Calculated properties

1. LuSi (Cmcm, no. 63), oxygen–vacancy defect pair (O_i–V_Lu): r²SCAN (remark: not checked against measurements; probably only metastable against splitting into two defects) formation energy relative to that of O's most stable site (extreme Lu-rich limit, where a native defect costs no energy) 5.54 eV, formation energy relative to that of O's most stable site (extreme Si-rich limit, where a native defect costs no energy) 0.93 eV, formation energy relative to that of O's most stable site (chemical potentials midway between their two extremes) 2.71 eV
2. ZrSi2 (Cmcm), interstitial O: r²SCAN (remark: not checked against measurements) formation energy relative to that of O's most stable site (extreme Si-rich limit, where a native defect costs no energy) 0.63 eV
3. Al4Ca (I4/mmm, no. 139), oxygen–vacancy defect pair (O_i–V_Al), vacancy on the 4e Al site, in a hole beside the vacant site: GGA-PBEsol (remark: not checked against measurements) formation energy relative to that of O's most stable site (extreme Al-rich limit, where a native defect costs no energy) 0.39 eV, formation energy relative to that of O's most stable site (extreme Ca-rich limit, where a native defect costs no energy) 0.14 eV, formation energy relative to that of O's most stable site (chemical potentials midway between their two extremes) 0.14 eV
4. Ni2Si (Pnma, no. 62), oxygen at an interstitial site: r²SCAN (remark: not checked against measurements) formation energy relative to that of O's most stable site (extreme Ni-rich limit, where a native defect costs no energy) 0.33 eV
5. Zr4Al3 (P6/mmm), interstitial O next to a vacancy of Zr, vacancy on the 2d Zr site: RPBE (remark: not checked against measurements; a lower pair with a displaced host atom isn't counted; only metastable, as the same atoms are lower as a pair) formation energy relative to that of O's most stable site (extreme Zr-rich limit, where a native defect costs no energy) 3.51 eV, formation energy relative to that of O's most stable site (extreme Al-rich limit, where a native defect costs no energy) 2.32 eV, formation energy relative to that of O's most stable site (chemical potentials midway between their two extremes) 2.92 eV
6. Al5Mo (R-3c, no. 167), oxygen–vacancy defect pair (O_i–V_Al), vacant Al 18e position: RPBE (remark: not checked against measurements) formation energy relative to that of O's most stable site (extreme Al-rich limit, where a native defect costs no energy) 0.68 eV, formation energy relative to that of O's most stable site (extreme Mo-rich limit, where a native defect costs no energy) 0.18 eV, formation energy relative to that of O's most stable site (chemical potentials midway between their two extremes) 0.43 eV